{"formula": "Hg2Zn3S4Se", "sg": "Imm2", "xc": "DFT-HSE06", "theoretical band-gap energy [eV]": 1.50}
{"formula": "Mg2HgZnS4", "sg": "P3m1", "case": "at 2 GPa", "xc": "HISS", "theoretical band-gap energy [eV]": 2.69}